First-principles data

Within PET-OMat-S (machine-learned potential), Al7P6Sb [Cm] (+1.5% strain applied along the [010] axis) is found to have an energy relative to the unstrained cell of 1.480 meV/atom and a uniaxial stress, positive in tension of 1.474 GPa.
Hg6S4SeTe [P3m1] was studied in DFT (r2SCAN) (remark: doubtful), where its energy of formation equals -0.2 eV per atom.